* hexagonal TaMoWC3 (P-6), using the WMoCrC3 cell parameters: vdW-DF3-opt2 theoretical band gap 0.00 eV
* cubic Rh4NbSc (F-43m): optPBE-vdW theoretical band gap 0.00 eV
* Ga8TeSe7 (P3m1), +1.5% uniaxial strain along [11-20]: HSE06+D3(BJ) theoretical band gap 1.37 eV
* double perovskite YNaCs2Cl6: LDA theoretical band gap 4.92 eV
* tetragonal Al2CuNiRu2Ti2 (P-4m2): HSE06 theoretical band gap 0.00 eV
* La2PdCuGe2 (P-6m2), +1.6% uniaxial strain along [1-100]: r2SCAN theoretical band gap 0.00 eV
* monoclinic CaSr2Ra3Se3Te3 (Cm): r2SCAN theoretical band gap 2.18 eV
* tetragonal Nb3Ti (P4/mmm): HSE06 theoretical band gap 0.00 eV
* rock-salt HgO: HSE06+D3(BJ) theoretical band gap 0.00 eV [experiment: HgO (montroydite, Pnma): band gap = 1.9 eV]
* tetragonal Al2WNb3 (P4/mmm): HSE06 theoretical band gap 0.00 eV
* monoclinic AlB3P4 (Cm): LDA theoretical band gap 0.41 eV
* tetragonal RhPdYGe2 (I-4m2): r2SCAN theoretical band gap 0.00 eV
* BaCu2O2 (I41/amd): B3LYP theoretical band gap 3.16 eV
* hexagonal NiPdP (P-62m): HSEsol theoretical band gap 0.00 eV
* orthorhombic PdCa2O4 (Cmmm): LDA theoretical band gap 0.99 eV
* Ba2CN2Br2 (C2/m), -0.5% biaxial strain in the (001) plane: HSE06 theoretical band gap 5.01 eV
* orthorhombic GaY2La (Pmm2): HISS+SOC theoretical band gap 0.00 eV
* monoclinic PtFrClF5 (Cm): r2SCAN-L theoretical band gap 0.00 eV
* cubic NiCo3Si8 (Pm-3m): HISS theoretical band gap 0.00 eV
* hexagonal BaLiP (P6_3/mmc): SOGGA11-X theoretical band gap 3.23 eV
* Na2Li2Zn2SeS3 (Cm): PBEsol theoretical band gap 1.33 eV
* rhombohedral CuLiF2 (R-3m): evGW0@r2SCAN theoretical band gap 3.85 eV
* KB3S5 (P1), -2.4% uniaxial strain along [010]: HSE06 theoretical band gap 3.53 eV
* RbScSbH (P3m1): HSE06 theoretical band gap 2.46 eV